DFT-r2SCAN run on Al1 As1 (F-43m), zinc interstitial at the As-core 30-degree Shockley partial, Burgers vector 1/6⟨112⟩, line along ⟨110⟩, glide plane (111), core structure: glide set, with its core atoms paired along the line, one defect per 16.1 Å of line (remark: not checked against measurements) finished: transition level above the bulk valence band (+2/0, in the bulk) = 1.06 eV
DFT-r2SCAN run on Al1 Sb1 (F-43m), Sb-site O at the 30° Al-core Shockley partial, Burgers vector 1/6⟨112⟩, line along ⟨110⟩, glide plane (111), core structure: glide set, with its core atoms paired along the line, one defect per 17.5 Å of line (remark: not checked against measurements; includes the potential of a charged line, which depends on the cell) finished: transition level above the bulk valence band (+1/-1, at the core) = 0.71 eV
DFT-r2SCAN run on GaAs (F-43m), N on As's site at the Ga core of the 30° Shockley partial, Burgers vector 1/6⟨112⟩, line along ⟨110⟩, glide plane (111), core structure: glide set, with its core atoms paired along the line, one defect per 16.0 Å of line (remark: not checked against measurements) finished: transition level above the bulk valence band (+2/0, at the core) = 0.22 eV
DFT-r2SCAN run on In1 P1 (F-43m), In-site Cu at the 30° P-core Shockley partial, Burgers vector 1/6⟨112⟩, line along ⟨110⟩, glide plane (111), core structure: glide set, with its core atoms paired along the line, one defect per 16.7 Å of line (remark: not checked against measurements) finished: transition level above the bulk valence band (0/-1, in the bulk) = 0.20 eV, transition level above the bulk valence band (-1/-2, in the bulk) = 0.51 eV
DFT-r2SCAN run on Ga1 P1 (F-43m), Li interstitial at the perfect screw dislocation, Burgers vector 1/2⟨110⟩, line along ⟨110⟩, core structure: glide set, reconstructed with a double period, one defect per 15.4 Å of line (remark: not checked against measurements) finished: transition level above the bulk valence band (+1/0, at the core) = 0.65 eV, transition level above the bulk valence band (0/-1, at the core) = 0.88 eV
HSE06 on r²SCAN geometries run on GaSb (F-43m), Ga vacancy at the Ga core of the 90° Shockley partial, Burgers vector 1/6⟨112⟩, line along ⟨110⟩, glide plane (111), core structure: glide set, with the double-period reconstruction, one defect per 17.3 Å of line (remark: not checked against measurements; includes the potential of a charged line, which depends on the cell; an electronic state is unsure) finished: transition level above the bulk valence band (+1/-1, at the core) = 0.46 eV